r2SCAN+rVV10 run on FeRu3Ga12 (Amm2) finished: formation energy = -0.31 eV per atom